Simulation summary

## aqueous cleavage of the B-N bond of B(OH)2-NHB(NH2)2 (a cluster model of boron nitride) by acid hydrolysis with H3O⁺, explicit solvation by 3 further H2O, 1 mol dm⁻³ etchant, by an associative mechanism
LC-ωPBE-D3(BJ)/SMD//B3LYP-D4 results
remark: this method missed its lab check; in ωB97M-V/SMD it lies below a neighboring minimum, so is no barrier from that side
ΔG(TS3, B–N cleavage) vs. separated reactants at 25 °C: 13.5 kJ mol⁻¹

## HF-induced splitting of SiF3-OSi(OH)2F (SiO2 model cluster) at its Si–O bond with H3O⁺ as co-reactant under aqueous conditions, 3 additional explicit water molecules, 1 M preassociated etchant, associative pathway
ωB97M-V/SMD//B3LYP-D4 results
remark: this method missed its lab check; in ωB97M-V/SMD it lies below a neighboring minimum, so is no barrier from that side
relative Gibbs energy of the third transition state (hydrogen transfer, 25 °C, separated reactants = 0): 17.6 kJ mol⁻¹
relative Gibbs energy of TS4 (Si-O bond breaking, 25 °C, separated reactants set to zero): 29.2 kJ mol⁻¹

## HF-induced splitting of Si(GeH3)(OH)2-GeH3 (SiGe model cluster) at its Si–Ge bond with H3O⁺ as co-reactant under aqueous conditions, 3 additional explicit water molecules, 1 M preassociated etchant, associative pathway
ωB97M-V/C-PCM//B3LYP-D4 results
remark: this method missed its lab check; in ωB97M-V/SMD it lies below a neighboring minimum, so is no barrier from that side
G_rel of the 3rd TS (2 H transfers, T = 25 °C, separated reactants as reference): 81.7 kJ mol⁻¹